Simulation summary

HSE06 gives Si substituting for Ga (site 2 of 3) in Ga3Al3B2P8 in R3m (11.1% Si) a calculated widest gap near the Fermi level of 1.366 eV and a calculated gap between filled and empty levels of 0.000 eV.

SG4 gives a neutral Pd vacancy (next to 10 Pd and 2 Ti) in TiPd8 in I4/mmm (27-atom cell) a density of states within about 0.4 eV of the Fermi level of 0.885 states/eV per atom.

r²SCAN predicts that S_O in RaSrNiWO6 in No. 216 (1 out of 24) (remark: not the ground state) has a mean distance from the doped site to its 2 nearest neighbours of 2.270 Å and a change in volume per atom of 3.479 %.

PBEsol predicts that Y_Bi in bismuth oxytelluride in No. 139 (1 out of 10) has a density of states within about 0.4 eV of the Fermi level of 0.048 states/eV per atom.